Simulation summary

Formula; Space group; Functional; Result; experiment
orthorhombic La₂Co₂In; Cmmm; r²SCAN; "elastic stiffness constant C44 26.9 GPa; elastic stiffness constant C55 34.9 GPa; elastic stiffness constant C66 39.3 GPa"; -
tetragonal RbCoO₂; I4̄2d; r²SCAN+U; "energy above the convex hull 0.0 meV/atom; crystallographic density Dx 4.56 g cm⁻³"; RbCoO2 (orthorhombic, Pbca): density = 4.46 g/cm³ (powder, directly measured, not X-ray density)
Mg4PdAl; I422; r²SCAN; B0 63 GPa; -
tetragonal Ca₅AgAu₂; I4/mcm; r²SCAN; "C_abs/V of a small sphere in water (400–700 nm) 59 μm²/μm³; C_abs/V of a small sphere in water (700–1350 nm) 4.7 μm²/μm³"; -
tetragonal La₄PtAg₃; P4/mmm; r²SCAN; g(EF) 0.86 per eV per atom; -
Rb2CdU3S8; R3m; r²SCAN+rVV10; magnetization M 0.43 μ_B/atom; -
monoclinic Mg₂CrWO₆; P2₁/c; r²SCAN+U; "Cr spin moment magnitude (with SOC) 2.48 Bohr magnetons; W spin moment magnitude (with SOC) 0.44 Bohr magnetons; total ms (with SOC) 3.97 μB per formula unit"; -
triclinic C₉H₁₂Cl₂CuN₄; P1̄; r²SCAN+rVV10; "EFG tensor eigenvalue Vzz for Cu -8.76 ×10²¹ V/m²; η of the EFG at Cu 0.06; unsigned quadrupole coupling constant (QCC) of Cu 46.6 MHz; highest pure quadrupole resonance frequency of copper 23.3 MHz"; -
Ba2Sr6PdPt; Fm-3m; r²SCAN; "average Bader volume of Ba 57.0 Å3; average Bader volume of Sr 33.6 Å3; average Bader volume of Pd 59.9 Å3; average Bader volume of Pt 60.3 Å3"; -
tetragonal Y₂Pd₃AlGe₄; P4̄m2; r²SCAN; "CIE L* 75; a* 3; b* value 0.00; CIELAB chroma 3"; -
Cs6PbS4; P63mc; r²SCAN+rVV10; "rate of change of the band gap with pressure 43.4 meV/GPa; calculated volume deformation potential of the band gap aV -0.63 eV; calculated derivative of the smallest direct gap with respect to ln V -0.97 eV; K 14.5 GPa"; -
β-silver orthovanadate; -; r²SCAN; "ab-plane hole mass 1.6 mₑ; hole eff. mass (c direction) 2.8 mₑ"; -
monoclinic Rb₄UBr₇; C2/m; r²SCAN+U shifted to the HSE06 gap; "long-wavelength index of refraction 1.65; electronic part of the relative permittivity (εel) 2.72; RI at 589 nm 1.70; long-wavelength birefringence 0.026; Δn at 589 nm 0.059; photon energy at which the direct absorption coefficient reaches 1 μm⁻¹ 2.66 eV"; -
tetragonal Fr₂Rb₅O₂Br₃; I4/mmm; r²SCAN+rVV10; "EFG tensor eigenvalue Vzz for Fr -26.2 ×10²¹ V/m²; η of the EFG at Fr 0.00; EFG tensor eigenvalue Vzz for O 0.29 ×10²¹ V/m²; η of the EFG at O 0.00; unsigned quadrupole coupling constant (QCC) of O 0.178 MHz; highest pure quadrupole resonance frequency of oxygen 0.053 MHz"; -
tetragonal NiIrO₄; I4₁md; r²SCAN+U; "log-log slope of magnetic moment versus volume 2.24; K 198 GPa"; -
orthorhombic Pt₆Cu₅Si; Cmmm; r²SCAN; "5d orbital population per Pt atom (occupied states) 9.1; mean energy of the filled platinum 5d states measured from the Fermi level -3.38 eV; 3d orbital population per Cu atom (occupied states) 9.7; mean energy of the filled copper 3d states measured from the Fermi level -2.40 eV; 3p orbital population per Si atom (occupied states) 2.8; mean energy of the filled silicon 3p states measured from the Fermi level -5.51 eV"; -